Ca7In3O2 (Cmmm) was studied in PBEsol (remark: doubtful: it relaxed to a cell whose proportions differ from the given one's by over 8%), where its density of states within about 0.4 eV of the Fermi level equals 0.355 states/eV per atom.
Within PBEsol, a neutral Cd vacancy defect (Vac_Cd) in PdCd (P4/mmm) (simulation box of 32 atoms) is found to have a density of states within about 0.4 eV of the Fermi level of 0.261 states/eV per atom.
Sr4CuPd3 (Pm) was studied in LDA, where its density of states within about 0.4 eV of the Fermi level equals 0.538 states/eV per atom.
Within PBEsol, Zr substituting for Y in Y2AuIn8 (Cmmm) (1 in 6) is found to have a density of states within about 0.4 eV of the Fermi level of 0.442 states/eV per atom.
Within MS-B86bl, In substituting for Al in Ca2Rh3Al (R-3m) (1 in 4) is found to have a density of states within about 0.4 eV of the Fermi level of 0.653 states/eV per atom.
Rh substituting for vanadium (Rh_V) in rutile VO2 (substitution level 1/8) was studied in PBEsol, where its density of states within about 0.4 eV of the Fermi level equals 0.501 states/eV per atom, its spin polarisation near the Fermi level equals 60.64 %, its net spin moment of the cell equals 5.451 μB and its largest spin moment on one atom equals 0.785 μB.
Within PBEsol, a neutral Ga-on-Ba antisite defect (Ga_Ba) in BaAu3Ga2 (P6/mmm) (simulation box of 36 atoms) is found to have a density of states within about 0.4 eV of the Fermi level of 0.395 states/eV per atom.
Pt substituting for Ta (Pt_Ta) in 2Ha-TaSe2 (substitution level 1/8) was studied in r²SCAN+rVV10 (remark: doubtful: the cells may differ in a second way, such as a distortion that only some of them made, so their differences needn't come from the stated change), where its density of states within about 0.4 eV of the Fermi level equals 0.398 states/eV per atom.